HSE gives a Fe interstitial (Fe_i) in zinc-blende GaAs (charge +1, spin 3/2, about C3v symmetry, nucleus: As with 4 Ga at 2.47 to 2.53 Å and 1 Fe at 2.78 Å, 2.78 Å from the atom with the most spin, mean of 3 alike) (remark: the isotropic part lacks core polarization; in a test radical the isotropic part was over 25% off the all-electron value) a principal ⁷⁵As hyperfine value (smallest in size) of 27.0 MHz, a principal ⁷⁵As hyperfine value (middle in size) of 27.7 MHz and a principal ⁷⁵As hyperfine value (largest in size) of 32.6 MHz. HSE predicts that the Cd-As pair (Cd_Ga–As_N) in hexagonal GaN (charge 0, spin 1/2, about Cs symmetry, nucleus: As with 3 Ga at 2.27 to 2.28 Å and 1 Cd at 2.47 Å, part of the defect and with the most spin) (remark: the isotropic part lacks core polarization; in a test radical the isotropic part was over 25% off the all-electron value) has a principal ⁷⁵As hyperfine value (smallest in size) of -159 MHz, a principal ⁷⁵As hyperfine value (middle in size) of -160 MHz and a principal ⁷⁵As hyperfine value (largest in size) of 428 MHz.